DFT results

Q: What does r2SCAN give for a crystal of ZnO with lithium doping of 10^20.7 per cm³, thermally annealed at 400 °C following 400 °C growth at anion share 0.9 under hydrogen at 10^−0.5 bar (remark: hydrogen from H2 or its compound with the anion, whichever gives it the lower chemical potential)?
A: The Fermi energy ε$_{F}$ at a temperature of 300 K is 0.0580 eV, the solid solubility as log10(atoms/cm³) is 19.22 and the supersaturation in energy terms is 0.201 eV.

Task: estimate the r2SCAN result for cubic GaN, doped with 10^15 cm⁻³ Mg, grown at 1030 °C with anion share 1 and 10^0 bar of hydrogen, annealed at 975 °C (remark: hydrogen from H2 or its compound with the anion, whichever gives it the lower chemical potential).
Answer: Fermi energy ε$_{F}$ at a temperature of 300 K 0.297 eV and acceptor ionisation energy 0.127 eV